First-principles data

amorphous InGaZnO4 cooled from the melt at 270 K/ps, O atom (neighbours Ga at 1.82 Å (which has 3 O), Ga at 1.83 Å (4 O), Zn at 2.02 Å (5 O); 2.79 Å from the defect) at an O vacancy (charge +1; the missing O was bonded to 1 Ga and 2 Zn; nearest metals Ga at 1.6 Å, Zn at 2.0 Å, Zn at 2.4 Å, Ga at 2.7 Å and Ga at 2.7 Å) by LAK on r2SCAN geometries (remark: not checked against measurements; a learned potential made the glass; this form is never the stable one in HSE06) => isotropic ¹⁷O hyperfine constant a_iso -66.0 MHz, smallest-magnitude ¹⁷O A-tensor principal component -57.3 MHz, ¹⁷O hyperfine tensor eigenvalue of second-largest magnitude -57.8 MHz, ¹⁷O HFC tensor principal value of greatest magnitude -82.9 MHz
amorphous Ga-Zn-O with Ga:Zn = 5:1, O atom (neighbours Ga at 1.82 Å (which has 4 O), Ga at 1.90 Å (3 O), Ga at 1.95 Å (5 O); 3.29 Å from the defect) at an O vacancy holding one H (charge 0; as H on metal; the missing O was bonded to 2 Ga and 1 Zn; nearest metals Ga at 1.9 Å, Ga at 2.0 Å, Zn at 2.3 Å, Ga at 3.2 Å and Ga at 3.3 Å) by HSE06 on r2SCAN geometries (remark: not checked against measurements; a learned potential made the glass; it may ionize in a larger cell; this form is never the stable one in HSE06) => isotropic ¹⁷O hyperfine constant a_iso -53.9 MHz, smallest-magnitude ¹⁷O A-tensor principal component -44.8 MHz, ¹⁷O hyperfine tensor eigenvalue of second-largest magnitude -45.1 MHz, ¹⁷O HFC tensor principal value of greatest magnitude -71.7 MHz
amorphous In-Ga-Zn oxide (In:Ga:Zn = 1:3:6), O atom (neighbours Ga at 1.82 Å (which has 4 O), Zn at 1.92 Å (2 O), In at 2.07 Å (5 O); 3.2 Å from the defect) at an O vacancy (charge +1; the missing O was bonded to 1 Ga and 3 Zn; nearest metals Zn at 1.7 Å, Zn at 1.7 Å, Zn at 2.5 Å, Ga at 2.8 Å and Zn at 3.1 Å) by LAK on r2SCAN geometries (remark: not checked against measurements; a learned potential made the glass; this form is never the stable one in HSE06) => isotropic ¹⁷O hyperfine constant a_iso -49.7 MHz, smallest-magnitude ¹⁷O A-tensor principal component -41.9 MHz, ¹⁷O hyperfine tensor eigenvalue of second-largest magnitude -42.2 MHz, ¹⁷O HFC tensor principal value of greatest magnitude -65.1 MHz
amorphous In-Zn-O with In:Zn = 1:3, O atom (neighbours Zn at 1.97 Å (which has 4 O), Zn at 2.03 Å (4 O), Zn at 2.15 Å (4 O), In at 2.19 Å (4 O); 3.52 Å from the defect) at an O vacancy (charge +1; the missing O was bonded to 2 In and 1 Zn; nearest metals Zn at 1.8 Å, In at 2.2 Å, In at 2.3 Å, Zn at 3.2 Å and Zn at 3.3 Å) by r²SCAN (remark: not checked against measurements; a learned potential made the glass; it may ionize in a larger cell; this form is never the stable one in HSE06) => isotropic ¹⁷O hyperfine constant a_iso -41.4 MHz, smallest-magnitude ¹⁷O A-tensor principal component -30.8 MHz, ¹⁷O hyperfine tensor eigenvalue of second-largest magnitude -31.2 MHz, ¹⁷O HFC tensor principal value of greatest magnitude -62.1 MHz
amorphous In-Zn-O with In:Zn = 2:1, O atom (neighbours In at 2.10 Å (which has 4 O), In at 2.20 Å (6 O), In at 2.21 Å (5 O), In at 2.29 Å (6 O); 3.2 Å from the defect) at an O vacancy (charge +1; the missing O was bonded to 3 In; nearest metals In at 1.9 Å, In at 2.1 Å, In at 2.2 Å, Zn at 3.5 Å and Zn at 3.6 Å) by r²SCAN (remark: not checked against measurements; a learned potential made the glass; the structure isn't a minimum in HSE06; it may ionize in a larger cell; this form is never the stable one in HSE06) => isotropic ¹⁷O hyperfine constant a_iso -48.5 MHz, smallest-magnitude ¹⁷O A-tensor principal component -39.3 MHz, ¹⁷O hyperfine tensor eigenvalue of second-largest magnitude -39.6 MHz, ¹⁷O HFC tensor principal value of greatest magnitude -66.5 MHz
a-Ga2O3, O atom (neighbours Ga at 1.82 Å (which has 4 O), Ga at 1.86 Å (5 O), Ga at 2.29 Å (5 O); 2.46 Å from the defect) at an O vacancy (charge +1; the missing O was bonded to 3 Ga; nearest metals Ga at 1.7 Å, Ga at 2.0 Å, Ga at 2.8 Å, Ga at 3.1 Å and Ga at 3.4 Å) by LAK on r2SCAN geometries (remark: not checked against measurements; a learned potential made the glass; it may ionize in a larger cell; this form is never the stable one in HSE06) => isotropic ¹⁷O hyperfine constant a_iso -73.4 MHz, smallest-magnitude ¹⁷O A-tensor principal component -65.9 MHz, ¹⁷O hyperfine tensor eigenvalue of second-largest magnitude -66.4 MHz, ¹⁷O HFC tensor principal value of greatest magnitude -87.8 MHz
amorphous Ga-Zn-O with Ga:Zn = 1:1, O atom (neighbours Zn at 1.96 Å (which has 3 O), Zn at 2.03 Å (4 O), Zn at 2.05 Å (4 O), Zn at 2.22 Å (4 O); 4.25 Å from the defect) at an O vacancy holding one H (charge 0; as H on metal; the missing O was bonded to 1 Ga and 3 Zn; nearest metals Ga at 1.9 Å, Zn at 2.4 Å, Zn at 2.6 Å, Ga at 2.8 Å and Zn at 2.9 Å) by HSE06 on r2SCAN geometries (remark: not checked against measurements; a learned potential made the glass; this form is never the stable one in HSE06) => isotropic ¹⁷O hyperfine constant a_iso -40.9 MHz, smallest-magnitude ¹⁷O A-tensor principal component -23.9 MHz, ¹⁷O hyperfine tensor eigenvalue of second-largest magnitude -24.1 MHz, ¹⁷O HFC tensor principal value of greatest magnitude -74.6 MHz
amorphous phase of In-Ga-Zn-O with 1:3:2 cation stoichiometry, O atom (neighbours Ga at 1.87 Å (which has 4 O), Zn at 2.01 Å (5 O), In at 2.14 Å (4 O); 5.27 Å from the defect) at an O vacancy holding one H (charge 0; as H on metal; the missing O was bonded to 2 Ga and 1 Zn; nearest metals Ga at 1.9 Å, Zn at 1.9 Å, Ga at 2.5 Å, Ga at 3.2 Å and In at 3.4 Å) by HSE06 on r2SCAN geometries (remark: not checked against measurements; a learned potential made the glass; this form is never the stable one in HSE06) => isotropic ¹⁷O hyperfine constant a_iso -110 MHz, smallest-magnitude ¹⁷O A-tensor principal component -92.0 MHz, ¹⁷O hyperfine tensor eigenvalue of second-largest magnitude -92.0 MHz, ¹⁷O HFC tensor principal value of greatest magnitude -147 MHz
amorphous Ga-Zn-O with Ga:Zn = 1:5, O atom (neighbours Zn at 1.87 Å (which has 4 O), Zn at 1.93 Å (4 O), Zn at 1.97 Å (4 O); 3.6 Å from the defect) at interstitial H (charge 0; as H on metal; nearest metals Zn at 1.7 Å, Zn at 1.7 Å, Ga at 2.9 Å, Zn at 3.0 Å and Zn at 3.1 Å) by HSE06 on r2SCAN geometries (remark: a learned potential made the glass; the structure isn't a minimum in HSE06; this form is never the stable one in HSE06) => isotropic ¹⁷O hyperfine constant a_iso -10.7 MHz, smallest-magnitude ¹⁷O A-tensor principal component 2.5 MHz, ¹⁷O hyperfine tensor eigenvalue of second-largest magnitude 2.7 MHz, ¹⁷O HFC tensor principal value of greatest magnitude -37.3 MHz
amorphous In-Ga-O with In:Ga = 1:5, O atom (neighbours Ga at 1.83 Å (which has 3 O), Ga at 1.84 Å (4 O), In at 2.16 Å (5 O); 3.55 Å from the defect) at an O vacancy holding one H (charge 0; as H on metal; the missing O was bonded to 3 Ga; nearest metals Ga at 1.8 Å, Ga at 2.0 Å, Ga at 2.7 Å, Ga at 3.1 Å and Ga at 3.4 Å) by HSE06 on r2SCAN geometries (remark: not checked against measurements; a learned potential made the glass; this form is never the stable one in HSE06) => isotropic ¹⁷O hyperfine constant a_iso -88.0 MHz, smallest-magnitude ¹⁷O A-tensor principal component -75.0 MHz, ¹⁷O hyperfine tensor eigenvalue of second-largest magnitude -76.0 MHz, ¹⁷O HFC tensor principal value of greatest magnitude -112 MHz
amorphous Ga-Zn-O with Ga:Zn = 2:1, O atom (neighbours Ga at 1.86 Å (which has 4 O), Ga at 1.89 Å (4 O), Ga at 2.20 Å (4 O); 1.62 Å from the defect) at an O vacancy (charge +1; the missing O was bonded to 3 Ga; nearest metals Ga at 1.6 Å, Ga at 1.9 Å, Ga at 2.1 Å, Zn at 3.2 Å and Ga at 3.2 Å) by r²SCAN (remark: not checked against measurements; a learned potential made the glass; this form is never the stable one in HSE06) => isotropic ¹⁷O hyperfine constant a_iso -113 MHz, smallest-magnitude ¹⁷O A-tensor principal component -98.0 MHz, ¹⁷O hyperfine tensor eigenvalue of second-largest magnitude -98.0 MHz, ¹⁷O HFC tensor principal value of greatest magnitude -145 MHz
amorphous In-Ga-Zn oxide (In:Ga:Zn = 2:1:2), O atom (neighbours Ga at 1.86 Å (which has 4 O), Zn at 2.04 Å (4 O), In at 2.21 Å (5 O), In at 2.61 Å (4 O); 4.44 Å from the defect) at an O vacancy holding one H (charge 0; as H on metal; the missing O was bonded to 1 In, 1 Ga and 1 Zn; nearest metals Ga at 1.8 Å, Zn at 1.9 Å, In at 2.7 Å, Zn at 3.0 Å and Zn at 3.3 Å) by LAK on r2SCAN geometries (remark: not checked against measurements; a learned potential made the glass; it may ionize in a larger cell; this form is never the stable one in HSE06) => isotropic ¹⁷O hyperfine constant a_iso -111 MHz, smallest-magnitude ¹⁷O A-tensor principal component -103 MHz, ¹⁷O hyperfine tensor eigenvalue of second-largest magnitude -104 MHz, ¹⁷O HFC tensor principal value of greatest magnitude -125 MHz
amorphous In-Ga-Zn oxide (In:Ga:Zn = 3:1:1), O atom (neighbours Ga at 1.97 Å (which has 5 O), Zn at 1.98 Å (4 O), Zn at 2.10 Å (5 O), In at 2.15 Å (4 O); 3.22 Å from the defect) at an O vacancy holding one H (charge 0; as H on metal; the missing O was bonded to 3 In; nearest metals In at 1.9 Å, In at 2.1 Å, In at 2.5 Å, Zn at 2.6 Å and In at 3.6 Å) by LAK on r2SCAN geometries (remark: not checked against measurements; a learned potential made the glass; this form is never the stable one in HSE06) => isotropic ¹⁷O hyperfine constant a_iso -37.4 MHz, smallest-magnitude ¹⁷O A-tensor principal component -22.4 MHz, ¹⁷O hyperfine tensor eigenvalue of second-largest magnitude -22.6 MHz, ¹⁷O HFC tensor principal value of greatest magnitude -67.2 MHz
amorphous phase of In-Ga-Zn-O with 10:1:1 cation stoichiometry, O atom (neighbours In at 2.15 Å (which has 5 O), In at 2.16 Å (6 O), In at 2.19 Å (4 O), In at 2.34 Å (6 O); 3.18 Å from the defect) at an O vacancy (charge +1; the missing O was bonded to 4 In; nearest metals In at 2.2 Å, In at 2.2 Å, In at 2.3 Å, In at 2.3 Å and In at 3.4 Å) by HSE06 on r2SCAN geometries (remark: not checked against measurements; a learned potential made the glass; it may ionize in a larger cell; this form is never the stable one in HSE06) => isotropic ¹⁷O hyperfine constant a_iso -49.4 MHz, smallest-magnitude ¹⁷O A-tensor principal component -41.4 MHz, ¹⁷O hyperfine tensor eigenvalue of second-largest magnitude -41.8 MHz, ¹⁷O HFC tensor principal value of greatest magnitude -64.9 MHz
amorphous In-Ga-Zn oxide (In:Ga:Zn = 5:1:6), O atom (neighbours Zn at 2.05 Å (which has 4 O), In at 2.09 Å (5 O), In at 2.19 Å (4 O); 2.15 Å from the defect) at an O vacancy (charge +1; the missing O was bonded to 4 In; nearest metals In at 1.7 Å, In at 2.2 Å, In at 2.3 Å, In at 2.4 Å and Zn at 3.7 Å) by HSE06 on r2SCAN geometries (remark: not checked against measurements; a learned potential made the glass; it may ionize in a larger cell; this form is never the stable one in HSE06) => isotropic ¹⁷O hyperfine constant a_iso -94.0 MHz, smallest-magnitude ¹⁷O A-tensor principal component -83.0 MHz, ¹⁷O hyperfine tensor eigenvalue of second-largest magnitude -83.0 MHz, ¹⁷O HFC tensor principal value of greatest magnitude -117 MHz
amorphous phase of In-Ga-Zn-O with 1:1:4 cation stoichiometry, O atom (neighbours Ga at 1.87 Å (which has 4 O), Zn at 1.97 Å (3 O), Zn at 2.02 Å (4 O), Zn at 2.10 Å (5 O); 2.85 Å from the defect) at an O vacancy (charge +1; the missing O was bonded to 1 In and 3 Zn; nearest metals Zn at 1.7 Å, Zn at 1.9 Å, In at 2.1 Å, Zn at 2.5 Å and Ga at 3.6 Å) by HSE06 on r2SCAN geometries (remark: not checked against measurements; a learned potential made the glass; it may ionize in a larger cell; this form is never the stable one in HSE06) => isotropic ¹⁷O hyperfine constant a_iso -44.7 MHz, smallest-magnitude ¹⁷O A-tensor principal component -36.8 MHz, ¹⁷O hyperfine tensor eigenvalue of second-largest magnitude -37.0 MHz, ¹⁷O HFC tensor principal value of greatest magnitude -60.4 MHz
amorphous In-Ga-O with In:Ga = 1:1, O atom (neighbours Ga at 1.87 Å (which has 4 O), Ga at 1.92 Å (4 O), In at 2.32 Å (6 O); 1.72 Å from the defect) at an O vacancy (charge +1; the missing O was bonded to 3 Ga; nearest metals Ga at 1.8 Å, Ga at 2.0 Å, Ga at 2.5 Å, In at 3.4 Å and Ga at 3.9 Å) by LAK on r2SCAN geometries (remark: not checked against measurements; a learned potential made the glass; it may ionize in a larger cell; this form is never the stable one in HSE06) => isotropic ¹⁷O hyperfine constant a_iso -100 MHz, smallest-magnitude ¹⁷O A-tensor principal component -91.0 MHz, ¹⁷O hyperfine tensor eigenvalue of second-largest magnitude -92.0 MHz, ¹⁷O HFC tensor principal value of greatest magnitude -119 MHz
amorphous In-Ga-O with In:Ga = 3:1, O atom (neighbours In at 2.04 Å (which has 5 O), In at 2.14 Å (6 O), In at 2.17 Å (5 O); 5.48 Å from the defect) at an O vacancy holding one H (charge 0; as H on metal; the missing O was bonded to 2 In and 2 Ga; nearest metals Ga at 2.0 Å, In at 2.3 Å, Ga at 2.4 Å, In at 2.4 Å and Ga at 3.4 Å) by HSE06 on r2SCAN geometries (remark: not checked against measurements; a learned potential made the glass; it may ionize in a larger cell; this form is never the stable one in HSE06) => isotropic ¹⁷O hyperfine constant a_iso -68.1 MHz, smallest-magnitude ¹⁷O A-tensor principal component -58.2 MHz, ¹⁷O hyperfine tensor eigenvalue of second-largest magnitude -58.5 MHz, ¹⁷O HFC tensor principal value of greatest magnitude -87.5 MHz
amorphous phase of In-Ga-Zn-O with 4:2:3 cation stoichiometry, O atom (neighbours Ga at 1.82 Å (which has 3 O), Zn at 1.98 Å (4 O), In at 2.11 Å (5 O); 3.37 Å from the defect) at an O vacancy (charge +1; the missing O was bonded to 1 In, 1 Ga and 1 Zn; nearest metals Ga at 1.9 Å, Zn at 2.3 Å, In at 2.6 Å, Zn at 3.0 Å and In at 3.5 Å) by HSE06 on r2SCAN geometries (remark: not checked against measurements; a learned potential made the glass; it may ionize in a larger cell; this form is never the stable one in HSE06) => isotropic ¹⁷O hyperfine constant a_iso -46.0 MHz, smallest-magnitude ¹⁷O A-tensor principal component -34.5 MHz, ¹⁷O hyperfine tensor eigenvalue of second-largest magnitude -34.6 MHz, ¹⁷O HFC tensor principal value of greatest magnitude -68.9 MHz
amorphous phase of In-Ga-Zn-O with 3:2:1 cation stoichiometry, O atom (neighbours Ga at 2.04 Å (which has 5 O), In at 2.06 Å (6 O), In at 2.15 Å (6 O), In at 2.27 Å (5 O); 2.95 Å from the defect) at an O vacancy (charge +1; the missing O was bonded to 2 In and 2 Ga; nearest metals In at 2.1 Å, Ga at 2.3 Å, In at 2.3 Å, Ga at 2.4 Å and In at 3.0 Å) by HSE06 on r2SCAN geometries (remark: not checked against measurements; a learned potential made the glass; it may ionize in a larger cell; this form is never the stable one in HSE06) => isotropic ¹⁷O hyperfine constant a_iso -67.2 MHz, smallest-magnitude ¹⁷O A-tensor principal component -61.2 MHz, ¹⁷O hyperfine tensor eigenvalue of second-largest magnitude -61.5 MHz, ¹⁷O HFC tensor principal value of greatest magnitude -78.8 MHz
amorphous phase of In-Ga-Zn-O with 2:1:1 cation stoichiometry, O atom (neighbours Ga at 1.81 Å (which has 3 O), In at 2.11 Å (5 O), In at 2.16 Å (7 O); 2.25 Å from the defect) at an O vacancy holding one H (charge 0; as H on metal; the missing O was bonded to 3 In and 1 Ga; nearest metals In at 1.8 Å, In at 2.4 Å, Ga at 2.5 Å, In at 3.5 Å and In at 3.6 Å) by HSE06 on r2SCAN geometries (remark: not checked against measurements; a learned potential made the glass; this form is never the stable one in HSE06) => isotropic ¹⁷O hyperfine constant a_iso -37.8 MHz, smallest-magnitude ¹⁷O A-tensor principal component -21.2 MHz, ¹⁷O hyperfine tensor eigenvalue of second-largest magnitude -22.3 MHz, ¹⁷O HFC tensor principal value of greatest magnitude -70.0 MHz
amorphous In-Ga oxide (In:Ga = 1:2), O atom (neighbours Ga at 1.82 Å (which has 3 O), In at 2.13 Å (6 O), In at 2.13 Å (5 O); 2.86 Å from the defect) at an O vacancy (charge +1; the missing O was bonded to 2 In and 1 Ga; nearest metals Ga at 1.7 Å, In at 2.0 Å, In at 2.3 Å, Ga at 3.4 Å and Ga at 3.4 Å) by HSE06 on r2SCAN geometries (remark: not checked against measurements; a learned potential made the glass; this form is never the stable one in HSE06) => isotropic ¹⁷O hyperfine constant a_iso -53.6 MHz, smallest-magnitude ¹⁷O A-tensor principal component -42.4 MHz, ¹⁷O hyperfine tensor eigenvalue of second-largest magnitude -43.1 MHz, ¹⁷O HFC tensor principal value of greatest magnitude -75.2 MHz
amorphous In-Zn-O with In:Zn = 1:5, O atom (neighbours Zn at 1.91 Å (which has 4 O), Zn at 1.92 Å (4 O), Zn at 1.92 Å (4 O); 2.51 Å from the defect) with the most spin in its sphere at interstitial H (charge 0; as H on metal; nearest metals Zn at 1.7 Å, Zn at 1.8 Å, Zn at 2.1 Å, Zn at 3.0 Å and Zn at 3.1 Å) by HSE06 on r2SCAN geometries (remark: a learned potential made the glass; the structure isn't a minimum in HSE06; this form is never the stable one in HSE06) => isotropic ¹⁷O hyperfine constant a_iso -18.7 MHz, smallest-magnitude ¹⁷O A-tensor principal component 14.4 MHz, ¹⁷O hyperfine tensor eigenvalue of second-largest magnitude 14.9 MHz, ¹⁷O HFC tensor principal value of greatest magnitude -85.3 MHz
amorphous In-Ga-Zn oxide (In:Ga:Zn = 1:4:1), O atom (neighbours Ga at 1.81 Å (which has 4 O), Zn at 1.92 Å (4 O), Zn at 1.98 Å (5 O); 2.43 Å from the defect) at interstitial H (charge 0; as H on metal; nearest metals Zn at 1.7 Å, Zn at 1.8 Å, Ga at 2.9 Å, Ga at 3.0 Å and In at 3.1 Å) by r²SCAN (remark: a learned potential made the glass; the structure isn't a minimum in HSE06; this form is never the stable one in HSE06) => isotropic ¹⁷O hyperfine constant a_iso -36.1 MHz, smallest-magnitude ¹⁷O A-tensor principal component -14.9 MHz, ¹⁷O hyperfine tensor eigenvalue of second-largest magnitude -15.0 MHz, ¹⁷O HFC tensor principal value of greatest magnitude -78.4 MHz